## GaAl₂P₃(100) surface in No. 119, 5.8 Å film
HSE06@PBE results
theoretical band gap: 1.15 eV

## Li₄Zn₄As₃P in No. 215
PBE results
energy of formation: -0.53 eV/atom